* the reaction acac* + CH3OH* → Hacac* + CH3O* on Ru(10-11), Hacac: acetylacetone (enol), acac: acetylacetonate: RPBE//rev-vdW-DF2 activation energy relative to the separately adsorbed reactants 0.58 eV
* reaction C₂H₂* + O* → CHC* + OH* on the Mo(110) surface: rev-vdW-DF2 (remark: this method missed its lab check) activation energy relative to the separately adsorbed reactants 1.74 eV